At the r2SCAN level, Nb3Cu2 [I4/mmm] shows a bulk modulus B of 172 GPa.
According to r2SCAN+rVV10, ZnBe2S3 [Cc] has a bulk modulus B of 93 GPa.
At the r2SCAN level, Li3UO4 [I4/mmm] shows a bulk modulus B of 104 GPa.
At the r2SCAN level, Pd3InGa2 [P6/mmm] shows a magnetization M of 0.0 μB per atom.
According to r2SCAN+rVV10, BaZnBiAs [I4/mmm] has a volume of 28 Å3/atom.
At the PBEsol level, MoRu3 [P63/mmc] shows a G of 183 GPa and an elastic modulus of 463 GPa.
At the HSE06+D3 level, Al5As3S3 [Pmm2] shows a magnetization M of 0.0 μB per atom.
According to r2SCAN, Sc21N11 [R3] (no spin) has an E_f of -1.4 eV/atom.
According to HSE06, Bi2GeO5 [Cmc21] has a magnetization M of 0.0 μB per atom.
At the r2SCAN level, the (121) surface of Tm3Pd4Ge4 [Immm] (remark: on (121), O next to Tm, H to Pd and Tm) shows a r²SCAN barrier height ΔE‡ for dissociating adsorbed H2O of 0.54 eV, a r2SCAN dissociative adsorption energy of H2O (adjacent fragments) of -1.54 eV and a r2SCAN transition-state energy for H2O dissociation of -0.566 eV.
At the r2SCAN level, BiGaO2 [P63/mmc] shows an area fraction of {0001} facets in the Wulff shape of 0.0 %.
According to r2SCAN, ZrNb3C4 [R-3m] has a calculated density of 7.44 g/cm³, an energy relative to competing phases of 9 meV/atom, a cohesive energy of 7.67 eV/atom and a total DOS at the Fermi energy of 0.34 per eV per atom.
At the r2SCAN level, Be2GeSiP4 [I-4] shows an electronic part of the relative permittivity at the r²SCAN level of 9.15.
At the r2SCAN level, Sc2RhGa [Fm-3m] shows a G of 43 GPa and an elastic modulus of 114 GPa.
According to RPBE, the (111) surface of Pt3In7 [Im-3m] has a ΔE_H (RPBE) of 0.06 eV, a RPBE adsorption energy of CH3 of 1.19 eV and a relative adsorption energy Ead(H) − Ead(CH3) at the RPBE level of -1.13 eV.
At the r2SCAN level, Ti9C4O2 [P-3c1] (remark: the magnetic order is undecided) shows a largest local moment of 0.09 μB, a magnetization of 0.05 T, an abs(P(EF)) of 16 % and an energy of the lowest non-ferromagnetic order relative to the ferromagnetic state of 1 meV per magnetic atom.